DFT results

Calculations on monoclinic In4SeS3 (Cc) (gap: HSE06, wavelength: 633, thickness: 500) with r2SCAN with independent particles and HSE06's gap, at 633 nm yield a refractive index at 633 nm (for photon energies below the direct gap) of 3.19 and a birefringence at 633 nm (if below the direct band gap) of 0.633. Calculations on LiGaWMo2O8 (Cmc21) (gap: HSE06, wavelength: 633, thickness: 500) with r2SCAN with independent particles and HSE06's gap, at 633 nm yield a refractive index at 633 nm (for photon energies below the direct gap) of 2.76 and a birefringence at 633 nm (if below the direct band gap) of 0.827.